Na2InGaS4 (space group I-4) by MACE-MPA-0 (machine-learned potential) => bulk elastic modulus 33 GPa
NbScO4 (space group C2/m) by PBEsol => bulk elastic modulus 164 GPa
ordered Mg0.5Hg0.5Te (space group Pmn21) by AM05 => bulk elastic modulus 31 GPa
Ir3S8 (space group R-3) by PET-OMAD-S (machine-learned potential) => bulk elastic modulus 108 GPa
ZnCuAg2 (space group P4mm) by HSE06 => bulk elastic modulus 98 GPa
InLaS2 (space group R-3m) by optB88-vdW => bulk elastic modulus 42 GPa
Li2GeO3 (space group Cc) by rigid-ion Morse (force field) => bulk elastic modulus 66 GPa
AlYMgSi2 (space group P3m1) by HSE06 => bulk elastic modulus 74 GPa